Calculated properties

## Ta<sub>2</sub>VO<sub>6</sub> (P4<sub>2</sub>/mnm, #136), point defect S<sub>O</sub> (site 2 of 2), sublattice concentration 1/24
PBEsol results
remark: not the ground state; doubtful: the moment doesn't fit the electron count, so bands are partly filled on this k-mesh
total spin moment per cell: 11.5 μ_B
highest spin magnetic moment among all atomic sites: 1.955 μ_B

## ScGa<sub>3</sub>Al<sub>2</sub>N<sub>6</sub> (P-4m2, #115), point defect V<sub>Al</sub><sup>0</sup>, 48-atom host supercell
r²SCAN+rVV10 results
total spin moment per cell: 1 μ_B
highest spin magnetic moment among all atomic sites: 0.402 μ_B

## cubic perovskite KNiF<sub>3</sub>, point defect V<sub>Ni</sub><sup>0</sup>, 40-atom host supercell
WC results
total spin moment per cell: 0.056 μ_B
highest spin magnetic moment among all atomic sites: 1.582 μ_B

## Ge2KRb3Zn2 (Pm, No. 6), neutral missing Ge atom (site 2 of 2), 32-site supercell
r2SCAN results
remark: doubtful
total spin moment per cell: 0.000 μ_B

## V<sub>6</sub>PdSb (Pm-3, #200), point defect Pt<sub>Pd</sub>, sublattice concentration 1/4
r2SCAN results
remark: doubtful
total spin moment per cell: 11.77 μ_B

## Mn2SnS6 (C2/m), neutral S vacancy (next to 3 Mn), 27-atom cell
rVV10 results
total spin moment per cell: 17.93 μ_B
highest spin magnetic moment among all atomic sites: 2.990 μ_B

## half-Heusler TiPtGe, point defect Rh<sub>Ge</sub>, sublattice concentration 1/8
MVS results
remark: doubtful
total spin moment per cell: 0.922 μ_B
highest spin magnetic moment among all atomic sites: 0.445 μ_B

## chalcopyrite CuGaTe2 (I-42d), Hf substituting for Ga, 1 in 8
r2SCAN results
total spin moment per cell: 1 μ_B
highest spin magnetic moment among all atomic sites: 0.481 μ_B

## Cd5HgSe6 (Cm), As substituting for Se (site 4 of 6), 1 in 18
r²SCAN+rVV10 results
remark: doubtful
total spin moment per cell: 0.498 μ_B
highest spin magnetic moment among all atomic sites: 0.145 μ_B

## ZnIn2SnO6 (R3), Bi substituting for Sn, 1 in 7
PBEsol results
remark: doubtful: the moment doesn't fit the electron count, so bands are partly filled on this k-mesh
total spin moment per cell: 0.750 μ_B
highest spin magnetic moment among all atomic sites: 0.110 μ_B

## chalcopyrite ZnSnAs<sub>2</sub>, point defect Nb<sub>Sn</sub>, sublattice concentration 1/8
PBEsol results
total spin moment per cell: 0.926 μ_B
highest spin magnetic moment among all atomic sites: 0.511 μ_B

## GdTaO<sub>4</sub> (P2/c, #13), point defect Ru<sub>Ta</sub>, sublattice concentration 1/4
PBEsol results
total spin moment per cell: 31 μ_B
highest spin magnetic moment among all atomic sites: 6.885 μ_B

## InAlP<sub>2</sub> (Pm, #6), point defect Pb<sub>In</sub> (site 3 of 3), sublattice concentration 1/6
LDA results
remark: doubtful
total spin moment per cell: 0.003 μ_B
highest spin magnetic moment among all atomic sites: 0.000 μ_B

## Cs<sub>2</sub>UO<sub>2</sub>Cl<sub>4</sub> (C2/m, #12), point defect N<sub>O</sub>, doped with 12.5% nitrogen
r2SCAN results
total spin moment per cell: 1 μ_B

## In<sub>6</sub>PAs<sub>5</sub> (R3, #146), point defect O<sub>As</sub> (site 2 of 3), sublattice concentration 1/20
r²SCAN+D3(BJ) results
remark: doubtful
total spin moment per cell: 0.500 μ_B
highest spin magnetic moment among all atomic sites: 0.016 μ_B

## Sn<sub>2</sub>S<sub>3</sub>Se (Cm, #8), point defect As<sub>S</sub> (site 3 of 3), doped with 5.56% arsenic
mBJ results
total spin moment per cell: 1 μ_B
highest spin magnetic moment among all atomic sites: 0.306 μ_B